Calculated properties

Within LDA, monoclinic Rb2Li2ZrS4 (C2, No. 5) (remark: doubtful: it includes the strain energy of another functional's geometry) is found to have an E − E(C222 order, 100% unlike pairs) of 114.2 meV/atom.